[a collision-limit estimate on PBE0-D3(BJ)] gas-phase reaction RhCl(cod) → RhCl + cod, cod: 1,5-cyclooctadiene (remark: not checked against measurements; spin-orbit coupling is treated only roughly): upper bound on log10(k∞/s⁻¹) at 200 °C = -16.9, upper bound on log10(k∞/s⁻¹) at 300 °C = -10.6, upper bound on log10(k∞/s⁻¹) at 400 °C = -6.1
[ωB97M-V/C-PCM//B3LYP-D4 with no outer waters] aqueous half-reaction [MoO2F2(OH)]⁻ + H⁺ + e⁻ ⇌ [MoOF2(OH)2]⁻ (remark: the same calculation in ωB97M-V/SMD missed its lab check): standard reduction potential vs. SHE = 0.34 V
[GGA-PBEsol] bare silicon (001) surface with a 2×1 reconstruction, band of the scissor of SiH2 bonded to C and Si (mixed with the antisymmetric deformation of SiH3 bonded to Si; one mode per cell) at the reacting site after the step Si2H6(g) → Si2H5* + H* (at the two atoms of one dimer (bare Si and bare C)), 2.4 nm² per periodic cell (remark: the product may have lower forms): harm. freq. = 839 cm⁻¹
[r2SCAN on r2SCAN+rVV10 geometries] Si on the Hf sublattice paired with a missing O atom at the 180° ferroelectric domain wall on (010) in polar orthorhombic (Pca2₁) Hf₀.₅Zr₀.₅O₂, wall propagation by O passage through the cation plane, tetragonal mode flipped with zero polar-layer shift (local Pbca stacking), (001)-layered cations, total defect charge 0, sites (0, 0, 0) and (0.25, -0.25, 0.25) of the nonpolar prototype cell, 3-fold O site, areal pair density 1/(53 Å²) (remark: not checked against measurements): domain-wall motion barrier without the defect, for the same wall area = 0.774 eV
[harmonic transition-state theory on optB88-vdW//rev-vdW-DF2] reaction (Cp)* → CHCHCHCHCH* on Co/Si-terminated CoSi(100) (remark: the same calculation in rev-vdW-DF2 missed its lab check on barriers; the barrier may be too low, as DFT didn't follow the whole path): log10(k_f/s⁻¹) at 200 °C = 2.0, log10(k_f/s⁻¹) at 300 °C = 3.9, log10(k_f/s⁻¹) at 400 °C = 5.3, log10 k_b(300 °C) in s⁻¹, backward reaction = 6.1
[r2SCAN on r2SCAN+rVV10 geometries] chlorinated rutile TiO2(110), with 2.6 terminal Cl and 2.6 bridging Cl per nm², surface Ti atom (bonded to 6 O; 2.3 Å below the surface's top heavy atom): Q_Bader of Ti (ground state) = 2.28 e, Ti Bader charge (core-hole state, incl. hole charge) = 2.08 e
[ωB97M-V/SMD//B3LYP-D4 with no outer waters] aqueous [Ta(C3H2O4)(C3H3O4)(OH)2(H2O)], distorted octahedral, singlet, ligand bound by 3 carboxyl O, protonated at carboxyl O; ligand, in any protonation state: malonate: HOMO energy level (E_HOMO) = -10.491 eV, LUMO eigenvalue (state may have diffuse character) = 0.398 eV, solvation energy ΔE_solv in implicit solvent = -156.6 kJ/mol, magnitude of the dipole moment = 11.40 D
[HSE06 on r2SCAN geometries] amorphous gallium zinc oxide with an atomic Ga:Zn ratio of 1:5, Zn atom (bonded to 5 O; 3.73 Å from the defect) at an O vacancy (charge 0; the missing O was bonded to 1 Ga and 2 Zn; nearest metals Ga at 1.6 Å, Zn at 1.7 Å, Zn at 2.4 Å, Zn at 2.8 Å and Zn at 2.8 Å) (remark: such values missed their lab check; a learned potential made the glass): zinc-67 quadrupolar coupling C_Q = 19.5 MHz
[r²SCAN] Ir (Fm3̄m), uniaxial strain ε_zz, z ⊥ (110), ε_xx = ε_yy = ε_xy = 0 (remark: past the first instability in r2SCAN): strain energy at 12% tensile strain = 300.3 meV/atom, strain energy at 15% tensile strain = 420.3 meV/atom, strain energy at 18% tensile strain = 542.3 meV/atom, strain energy at 21% tensile strain = 661.3 meV/atom
[r2SCAN+rVV10] TaCl₅ adsorbate on a hydroxylated Y₂O₃(111) surface (bixbyite structure) with a bridging OH coverage of 3.1 per nm², coverage 0.52 × 10¹⁴ cm⁻², molecular state (remark: at best metastable, as a reacted form is lower in r2SCAN+rVV10; a bond of the surface opens): closest bonding distance of adsorbate Cl to surface Y = 2.92 Å, closest bonding distance of adsorbate Ta to surface O = 1.83 Å, largest Δr(Ta–Cl) upon adsorption = 0.159 Å
[DFT-LDA] (Ga, Nb) co-doped CaTiO₃ perovskite (1 Ga and 1 Nb on Ti sites per 8 f.u.), most stable configuration found, fully relaxed, P1 symmetry, pseudocubic a ≤ b ≤ c, clamped single-domain values at 0 K (remark: the same calculation in r2SCAN+rVV10 missed its lab check; functionals disagree on how polar it is; the cell is polar, so this may be a frozen ferroelectric's response; r2SCAN+rVV10 overestimates undoped CaTiO3's permittivity): isotropic average of the static dielectric tensor = 183, static k-value in the a direction = 182, zero-frequency dielectric constant for E ∥ b = 174, static k value in the c direction = 192
[r²SCAN] Au (fcc) sigma-7 (321)[1̄11] symmetric tilt grain boundary with Bi solute, solute on the Au site 0.6 Å away from the interface plane, boundary area of 0.95 nm² per solute atom (remark: this method missed its lab check): segregation energy from substitutional solution in bulk gold (negative when the solute is bound) = -0.40 eV
[optB88-vdW//rev-vdW-DF2] Al(CH₃)₃(ads) on RhAl(110) with Al/Rh termination (remark: the same calculation in rev-vdW-DF2 missed its lab check on binding energies): ΔG of adsorption at 200 °C and a pressure of 10 Pa, harmonic adsorbate model = -0.06 eV, ΔG of adsorption at 300 °C and a pressure of 10 Pa, harmonic adsorbate model = 0.21 eV, ΔG of adsorption at 400 °C and a pressure of 10 Pa, harmonic adsorbate model = 0.48 eV
[transition-state theory on rev-vdW-DF2//r2SCAN+rVV10] clean (110) surface of molybdenum, reaction Mo(C6H6)2 → C12H11Mo* + H* (by C-H scission) at a full inhibitor layer of acetylacetone (enol) (bound by Hacac → C5H7O2* + ½ H2; 3.3 per nm²), less one molecule per cell,, 10 Pa gas pressure, 1.54 nm² cell (remark: not checked against measurements; a spectator ligand has slipped on or left its metal; a structure isn't fully relaxed; assumes that the H is carried off; from a constrained structure, not a true saddle; with estimated vibrations): base-10 logarithm of the per-site net rate in s⁻¹ at 150 °C, assuming no competing reactions = -19.5, base-10 logarithm of the per-site net rate in s⁻¹ at 250 °C, assuming no competing reactions = -15.9, base-10 logarithm of the per-site net rate in s⁻¹ at 350 °C, assuming no competing reactions = -13.5
[optB88-vdW on rev-vdW-DF2 geometries] pristine (111) facet of Cu, ordered monolayer of the carboxylic acid C7HF5O2 (R-COOH → RCOO* + ½ H2, R = pentafluorophenyl) (remark: not checked against measurements; a small difference, which magnifies errors): grafting energy per additional molecule between grafting densities of 2.60 and 3.04 nm⁻² (negative = favourable) = -2.3 eV, grafting energy per additional molecule between grafting densities of 3.04 and 3.64 nm⁻² (negative = favourable) = -1.7 eV
[LAK + Landauer transport] Σ25 (430)[001] symmetric tilt grain boundary in rock-salt TiN (remark: the same calculation in r2SCAN missed its lab check on pure metals' clean boundaries): Sharvin-corrected specific resistance = 0.778 fΩ m², mean probability of electron backscattering at the interface = 49.4 %, G/A (Landauer) = 0.6347 ×10¹⁵ S/m²